Calculated properties

Task: estimate the DFT-r2SCAN result for ordered BeGe0.5Si0.5P2 in I-4.
Answer: in-plane (ab) electron effective mass 0.34 m_0 and m_e* along c 0.45 m_0

Q: What does r²SCAN+rVV10 give for Cs3AcNp2Te6 in C2/m?
A: The electron effective mass along [010] is 0.36 m_0, the conduction-band effective mass along the bc-plane normal is 0.53 m_0 and the m_e* along c is 0.72 m_0.

Q: What does r²SCAN+rVV10 give for CuSH in P2_1?
A: The m_e* at 19° from [10−1] is 0.33 m_0, the electron effective mass along [010] is 0.46 m_0 and the m_e* at 4° from [101] is 0.72 m_0.

Q: What does r²SCAN+rVV10 give for ZnSrBaAs2 in Cmc2_1?
A: The effective electron mass in the a direction is 0.19 m_0, the m_e* along c is 0.25 m_0 and the electron effective mass along [010] is 0.44 m_0.